First-principles data

crystal & system & method & remark & band composition (share of the assigned motion) [%] \\
\hline
amorphous SiO2 with 4.1 OH per nm² & band of the bend of OH bonded to Si (mixed with the Si-O stretch of OH bonded to Si; motion of the slab's own bonds; one mode per cell) at the reacting site after the step O-H* + SiHCl3 → O-SiHCl2* + HCl, 1.5 nm² cell & r2SCAN+rVV10 & one small patch, and a learned potential made the glass; the product may have lower forms & 48 \\
clean (110) surface of molybdenum & band of the antisymmetric deformation of CH3 bonded to Mo and Si (mixed with the umbrella of CH3 bonded to Mo and Si; the lower in wavenumber of 2 such; one mode per cell) at the reacting site after the step SiMe3(NMe2) → SiMe3* + NMe2*, 1.1 nm² cell & r2SCAN+rVV10 & the product may have lower forms & 67 \\
clean (111) surface of iridium & band of the bend of CH bonded to two C and Co (mixed with the C-C stretch of CH bonded to two C and Co; the highest in wavenumber of 6 such; 2 modes per cell) at the reacting site after the step CoCp(CO)2 → Co(C5H5)(CO)* + CO*, 1.0 nm² cell & r2SCAN+rVV10 & the product may have lower forms & 57 \\
bare Al(111) & band of the bend of CH bonded to two C and Ru (mixed with the bend of CH bonded to two C; the 3rd highest in wavenumber of 6 such; 3 modes per cell) at the reacting site after the step RuCp2 → Ru(C5H5)* + C5H5*, 1.1 nm² cell & r2SCAN+rVV10 & the product may have lower forms & 51 \\
(0001) face of beta-Si$_3$N$_4$ carrying 6.0 NH$_2$ sites and 6.0 NH sites per nm² & band of the bend of NH bonded to two Si (the lower in wavenumber of 2 such; one mode per cell) at the reacting site before the step N-H* + Ru(EtCp)(dmpd) → N-Ru(EtCp)* + Hdmpd (dmpd = 2,4-dimethylpentadienyl), 1.5 nm² cell & r2SCAN+rVV10 & less sure, as it couples to atoms that were held & 78 \\
bare W(110) & band of the rock of CH2 bonded to C and S (mixed with the rock of CH3 bonded to C; one mode per cell) at the reacting site after the step EtSH → SEt* + H* (EtSH dissociates at a bond to H), 1.1 nm² cell & r2SCAN+rVV10 & the product may have lower forms & 68 \\
α-Al$_2$O$_3$(0001) surface without adsorbates & band of the Al-N stretch of N bonded to Al and two C (mixed with the motion of the slab's own bonds; symmetric N-C stretch of CH3 bonded to N; one mode per cell) at the reacting site after the step SiMe2(NMe2)2 → SiMe2(NMe2)* + NMe2*, 1.4 nm² cell & r2SCAN+rVV10 & other bonds also changed, which the equation doesn't show; the product may have lower forms; less sure, as it couples to atoms that were held & 56 \\
bare Ru(0001) & band of the rock of CH3 bonded to N (mixed with the antisymmetric N-C stretch of CH3 bonded to N; the 3rd highest in wavenumber of 3 such; 2 modes per cell) at the reacting site after the step SiMe3* → SiMe2* + Me* (earlier: SiMe3(NMe2) dissociates at its bond to NMe2), 1.0 nm² cell & r2SCAN+rVV10 & the product may have lower forms & 70 \\